Simulation summary

Calculations on beta-quartz silica (biaxially strained by +3% in the (11-20) plane) with DFT (LDA) (remark: doubtful) yield a hole effective mass mh* harmonically averaged over directions of 2.351 m_0.

Calculations on Tl2MgZnH6 [Fm-3m] (+0.8% biaxial strain in the (110) plane) with PET-MAD-S 1.6 (machine-learned potential) yield an atomic volume of 12.4 Å³/atom.

With DFT (r2SCAN), we obtain for Cu2STe [P3m1] a crystal density of 5.765 g/cm3, a mean nearest-neighbour distance of 2.331 Å, a unit cell dimension a of 3.789 Å, a cell length c of 13.29 Å and an average distance from the Cu site to its 4 nearest neighbors of 2.395 Å.

Calculations on Ti3ZrO8 [P-4m2] (on the lattice of Hf3ZrO8) with GW (G0W0@PBE) yield a calculated minimum direct band gap of 3.339 eV.

Calculations on a 2D slab of HfSnS4 (keeping the HfSnSe4 lattice) with hybrid DFT (HSE06) yield an E_vac − E_CBM of 6.08 eV.

With MACE-MPA-0 (machine-learned potential), we obtain for ordered NaCl0.5I0.5 [R-3m, #166] a lowest zone-centre optic mode frequency (negative when imaginary) of 64.46 cm⁻¹.

With DFT (PBE), we obtain for Fe5Mn3 [Cmmm, #65] (remark: doubtful) an atomic volume of 11.4 Å³/atom.

With DFT (r2SCAN), we obtain for ReMoO6 [P4/nmm, #129] (biaxially strained by -1.5% in the (001) plane) a unit cell dimension a of 5.211 Å, a cell length c of 7.825 Å, a crystal density of 5.912 g/cm3, a mean nearest-neighbour distance of 1.792 Å, a minimum first-shell distance around Re of 1.738 Å and a longest Re bond length in the first coordination shell of 2.131 Å.